* tetragonal Ca1 Sn2 Y1 (P4/mmm), arsenic atom occupying a tin lattice site (As_Sn), 1 in 16: hybrid DFT (HSE06) ΔE_sub -0.47 eV
* As1 Ga2 P1, thin film exposing the (0001) face, about 13 Å thick, with In for the outermost Ga: DFT (r2SCAN) calculated E_gap 0.00 eV
* tetragonal Ag2 Ca1 Sr1 (P4/mmm): OFR2 (remark: doubtful: it includes the strain energy of another functional's geometry) ΔEf -0.22 eV per atom
* monoclinic Ba3 Pb1 Sn3 Zn2 (Cm): DFT (r2SCAN) density of states N(E) averaged over approximately EF ± 0.4 eV 0.286 states/eV per atom, mixing enthalpy with respect to C2/m Ba₃Zn₂Sn₄ and C2/m Ba₃Zn₂Pb₄ 6.308 meV atom⁻¹
* tetragonal Co1 Rh1 Ti4 (P4/mmm), neutral rhodium vacancy defect (Vac_Rh), 24-atom cell: DFT-PBEsol average outward relaxation of the first-neighbor shell around the defect -0.055 Å, largest displacement magnitude among host-lattice atoms 0.082 Å
* tetragonal Au2 Ga1 Ti1 (P4/mmm): PBEsol+SOC density of states N(E) averaged over approximately EF ± 0.4 eV 0.698 states/eV per atom, maximum spin magnetic moment on a single atom 0.581 Bohr magnetons, magnitude of the largest atomic orbital magnetic moment 0.019 Bohr magnetons
* monoclinic Al4 Ga4 N7 P1 (Pm), silicon atom occupying an aluminum lattice site (Si_Al) (site 1 of 4), 1 in 8: hybrid DFT (HSE06) calculated largest gap near EF 0.396 eV, calculated highest occupied to lowest unoccupied eigenvalue gap 0.000 eV
* orthorhombic Cd1 Ge1 O4 Zn1 (Imma), antimony atom occupying a zinc lattice site (Sb_Zn), 1 in 4: DFT (r2SCAN) (remark: doubtful) ΔE_sub 3.33 eV
* monoclinic Cu2 Hg1 S3 Si1 Te1 (Cm): hybrid DFT (HSE06) average distance from Te to its 4 nearest neighbors 2.600 Å, average distance from S to its 4 nearest neighbors 2.369 Å
* monoclinic Fe1 Pd1 Sb4 (010) (P2₁/c), 12.7 Å film: DFT (r2SCAN) (remark: doubtful: the cells may differ in a second way, such as a distortion that only some of them made, so their differences needn't come from the stated change) density of states N(E) averaged over approximately EF ± 0.2 eV 0.394 states/eV per atom
* rhombohedral Cu1 Ge1 P1 Se1 (112̄0) (R3m), 17.3 Å film: DFT-PBEsol specific surface energy 0.56 J/m^2
* tetragonal Co3 Fe3 Pt1 (I4mm): DFT (r2SCAN) mean atomic volume 12.0 A^3/atom
* triclinic Br2 Nb1 O1 (P1̄), 2D form, 2 layers: r²SCAN+D3(BJ) cleaving energy 0.25 J/m^2
* tetragonal Br1 Cl6 Cs2 Cu1 (I4/mmm): PET-OMAD-S (machine-learned potential) elastic stiffness c44 3.60 GPa, Poisson's ratio (Hill) 0.306, longitudinal sound speed in the polycrystalline material 2.582 km s⁻¹, aggregate shear-wave velocity VS 1.364 km s⁻¹, Debye temperature from elastic constants 147.2 K
* tetragonal Sc8 Y1 (110) (I4/mmm), 20.7 Å film: WC density of states N(E) averaged over approximately EF ± 0.2 eV 2.148 states/eV per atom
* hexagonal Al3 Cu1 Ga2 Y3 (101̄0) (P6̄2m), 12.0 Å film: DFT (r2SCAN) density of states N(E) averaged over approximately EF ± 0.2 eV 0.419 states/eV per atom